Calculated properties

When the (11-20) surface plane of SrLaPt2As2 (P-3m1, #164) (film thickness 4.3 Å) is calculated with HSE06, the calculated band gap is 0.0 eV.
We ran PBEsol on the (100) surface plane of LaAg4Al2 (I4/mmm, #139) (film thickness 10.4 Å) and found that its work function is 4.0 eV.
We ran r2SCAN on the (110) surface plane of MgRuNiGa (F-43m, #216) (film thickness 6.3 Å) and found that its work function is 4.4 eV.
When a substitutional vanadium impurity at the Ti site (site 1 of 2) in titanium trialuminide (I4/mmm, #139) (x_V = 25%) is calculated with PBEsol, the density of states within about 0.4 eV of the Fermi level is 0.437 states/eV per atom.